Simulation summary

NiO in R-3m, Ga substituting for Ni, 1 in 14; GGA-PBEsol (remark: doubtful: the moment doesn't fit the electron count, so bands are partly filled on this k-mesh); total spin magnetic moment of the cell 1.456 Bohr magnetons; max. atomic spin moment m_s 1.286 Bohr magnetons
WSSe in No. 160, isolated sheet, 2-layer; PBE+D3(BJ) (remark: doubtful); CBM depth below vacuum 3.27 eV
VNbO4 in No. 44, (100)-oriented surface, slab thickness = 6.0 Å; GGA-PBE; average nearest-neighbor distance 1.845 Å; vertical distance between the film's topmost and bottommost nuclei 5.229 Å; separation of the closest pair of atoms 1.817 Å
NaFeAs in P4/nmm; GGA-PBE (remark: doubtful); E_f -0.28 eV atom⁻¹
SnGe3Si2N8 in No. 44, neutral Li interstitial defect (Li_i), 28-atom supercell, referenced to the pure elements; MACE-MPA-0 (machine-learned potential); defect formation energy 1.61 eV
YGaO3 in No. 155, neutral Ga vacancy (VGa), 40-atom supercell, referenced to the pure elements; MACE-MPA-0 (machine-learned potential); defect formation energy 6.55 eV
HfGe2 in Cmcm, neutral Hf vacancy, 30-atom cell, Hf-rich; PET-OMat-S (machine-learned potential); defect formation energy 2.51 eV
Y2Sc3N5 in No. 12, neutral Sc self-interstitial (Sc_i), 30-atom supercell, referenced to the pure elements; GGA-PBEsol; defect formation energy 4.97 eV
MnFeB8 in No. 10, (110)-oriented surface, slab thickness = 7.5 Å; r²SCAN; magnetic moment per atom 0.12 Bohr magnetons per atom
Ge2SbAuTe5 in P3m1, As substituting for Te (next to 6 Ge), 1 in 20; MACE-MPA-0 (machine-learned potential); substitution energy E_sub 0.64 eV
layered hexagonal AlN, (10-10)-oriented surface, slab thickness = 14.3 Å; GGA-PBE; CBM depth below vacuum 2.85 eV; vs measured: AlN (wurtzite, P63mc): electron affinity 1.9 eV (298 K)
GeSi3 in P2/m, (001) surface, 6.7 Å film, hydrogen-capped; PBE0@PBE; computed band gap E_g 2.39 eV